Mg2CdS2Se (Cmc21) / PET-MAD-S 1.6 (machine-learned potential) / bulk modulus K: 55 GPa
(010)-oriented Mg5VO6 surface (C2/m), film thickness 4.5 Å / r2SCAN+D3(BJ)-ATM (remark: doubtful: it includes the strain energy of another functional's geometry) / surface energy per unit area: 2.5 J/m2
PdAgTl2Cl6 (Fm-3m), lead replacing thallium, 1 in every 8 substituted / PET-OMAD-S (machine-learned potential) / energy of substitution: 0.0 eV
Hf3S4Te2 (P-3m1), neutral H interstitial, 36-atom cell / HSE06+D3(BJ) / DOS within ~0.4 eV of E_F: 0.189 states/eV per atom
Ta5Mo3 (P4/mmm), neutral tantalum vacancy (site 3 of 3), 32-atom host supercell / DFT (r2SCAN) (remark: doubtful: the result may have an error that comes from the set-up or the analysis) / average displacement of first-nearest-neighbor atoms away from the defect site: -0.019 Å
TaTiV3Cu (R3m) / DFT (r2SCAN) / calculated density: 8.538 g/cm³ / mean nearest-neighbour (NN) spacing: 2.586 Å / average distance from Ti to its 16 nearest neighbors: 2.947 Å / average distance from Ta to its 16 nearest neighbors: 2.945 Å
Sc2InSe (P63/mmc), (11-20) surface, 7.3 Å film / DFT (r2SCAN) / DOS within ~0.2 eV of E_F: 0.763 states/eV per atom
(100)-oriented MgPbSe2 surface (C2/m), film thickness 16.2 Å / DFT (r2SCAN) / ionisation energy: 4.5 eV
HfZrN2 (P-6m2) / DFT-PBEsol / DOS within ~0.4 eV of E_F: 0.250 states/eV per atom
Zr5Te6 (P-3m1), Br substituting for Te (site 3 of 3), 1 in 18 / HISS / DOS within ~0.4 eV of E_F: 0.378 states/eV per atom
Mg2ScZn (P4mm), neutral antisite magnesium on the zinc sublattice, 32 atoms per supercell, pure elements as reference / hybrid DFT (HSE06) (remark: doubtful: it includes the strain energy of another functional's geometry) / ΔE_f: 0.6 eV
BeGeSb2 (I-42d), lead replacing germanium, 1 in every 10 substituted / hybrid DFT (HSE06) / calculated widest band gap in the vicinity of the Fermi level: 0.409 eV / calculated E_LUMO − E_HOMO: 0.409 eV
MgPSe3 (R-3), sheet, 2-layer / HSE06+D3 (remark: doubtful: two programs disagree under rVV10) / electron band mass: 0.40 m_e
Ti3Ir2In3 (P-62m), Mo substituting for Ti, 1 in 9 / DFT-PBEsol / energy of substitution: 1.6 eV
(100)-oriented PbSnO3 surface (C2/m), film thickness 12.6 Å / DFT-PBEsol / surface energy per unit area: 0.3 J/m2
Ca8Bi5S (I-4), neutral calcium vacancy (9-fold site), 28-atom host supercell / TM / DOS within ~0.4 eV of E_F: 0.116 states/eV per atom
La2Sn2O7 pyrochlore, niobium replacing tin, 1 in every 8 substituted / DD-RSH-CAM / calculated widest band gap in the vicinity of the Fermi level: 3.154 eV / calculated E_LUMO − E_HOMO: 2.568 eV / total magnetic moment per cell: 1 Bohr magnetons / largest on-site spin moment: 0.598 Bohr magnetons; vs observed: undoped La2Sn2O7 (cubic, Fd-3m): optical gap = 3.93 eV (hydrothermal powder, 13 nm crystallites, from absorption edge, UV-vis diffuse reflectance)
BaSnPbTe3 (C2/m) / DFT-PBEsol / average volume per atom: 35 Å3/atom
Hf2VTe6 (C2/m) / HSE06+D3(BJ) / magnetic moment: 0.2 Bohr magnetons per atom
Ca2Ir2O7 (I41/amd) / r2SCAN+D3(BJ)-ATM / DOS within ~0.4 eV of E_F: 0.645 states/eV per atom
UNCl (P4/nmm) / DFT (r2SCAN) / largest on-site spin moment: 1.993 Bohr magnetons
KUF6 (R-3), (11-20) surface, 3.8 Å film / DFT-PBEsol / surface energy per unit area: 0.1 J/m2
MnCoB2 (Pmc21), neutral Mn vacancy, 32-atom cell, from the pure elements / BEEF-vdW (remark: doubtful: it includes the strain energy of another functional's geometry) / ΔE_f: 2.2 eV
(110)-oriented Ba3LaAg4 surface (P4/mmm), film thickness 13.9 Å / hybrid DFT (HSE06) / calculated E_gap: 0.0 eV